Crystal	Space group	Theory	Result
ScHfZn₆	Amm2, no. 38	r²SCAN	elastic stiffness constant C44 38.4 GPa; elastic stiffness constant C55 42.8 GPa; elastic stiffness constant C66 70.1 GPa
Ba₅Ag₂In	I4/mcm, no. 140	r²SCAN	maximum ρλ over the transport axes 66.0 ×10⁻¹⁶ Ω m²; spin polarization P of the electric current -9 %
CsLaIn₂Cl₆	R3, no. 146	HSE	calculated energy gap 4.26 eV
Rb₂TlRhF₆	Fm-3m, no. 225	HSE	calculated energy gap 4.38 eV